Simulation summary

According to RPBE, monoclinic Ga$_2$AlP$_3$ in Cm (remark: doubtful: it includes the strain energy of another functional's geometry) has a ΔE$_f$ of -0.47 eV per atom.
According to LAK, tetragonal Sr$_2$CaTa$_3$O$_9$ in P4/mmm (remark: doubtful: it includes the strain energy of another functional's geometry) has a ΔE$_f$ of -3.11 eV per atom.
At the PET-MAD-S 1.6 (machine-learned potential) level, tetragonal digallium pentatelluride (Ga$_2$Te$_5$) in I4/m shows a ΔE$_f$ of -0.31 eV per atom.
At the DFT (LDA) level, L10 NiFe in P4/mmm (started as P4/mmm) shows a ΔE$_f$ of -0.05 eV per atom.
At the DFT-PBEsol level, tetragonal GaSc$_4$N$_5$ in I4/m shows a ΔE$_f$ of -1.64 eV per atom.
According to SevenNet-0 (machine-learned potential), orthorhombic HfNiGe$_2$ in Pmn2$_1$ has a ΔE$_f$ of -0.44 eV per atom.
According to PET-OMAD-S (machine-learned potential), monoclinic AlB$_5$P$_6$ in Pm (remark: doubtful: it includes the strain energy of another functional's geometry) has a ΔE$_f$ of -0.30 eV per atom.
At the DFT-PBEsol level, rhombohedral La$_2$TiFeO$_6$ in R$\bar{3}$ shows a ΔE$_f$ of -2.99 eV per atom.
According to SevenNet-0 (machine-learned potential), monoclinic Zn$_6$S$_2$SeTe$_3$ in Cm has a ΔE$_f$ of -0.59 eV per atom.
According to DFT-PBEsol, Au3In2 in C2/m has a ΔE$_f$ of -0.15 eV per atom.
At the SevenNet-l3i5 (machine-learned potential) level, tetragonal aluminum niobate (AlNbO$_4$) in I$\bar{4}$m2 shows a ΔE$_f$ of -2.66 eV per atom.
According to DFT-PBEsol, monoclinic Ge$_3$Si$_2$C$_3$ in Pm has a ΔE$_f$ of 0.42 eV per atom.
At the DFT-PBEsol level, FeMnB in Ima2 shows a ΔE$_f$ of -0.40 eV per atom.
At the DFT-PBE level, rhombohedral Au$_3$AgSn$_4$ in R3 shows a ΔE$_f$ of -0.10 eV per atom.
According to DFT-PBEsol, hexagonal ZrSiC$_2$ in P6$_3$mc has a ΔE$_f$ of 0.00 eV per atom.
At the LAK level, tetragonal Ca$_2$ZrTiO$_6$ in P4/mmm (remark: doubtful: it includes the strain energy of another functional's geometry) shows a ΔE$_f$ of -3.43 eV per atom.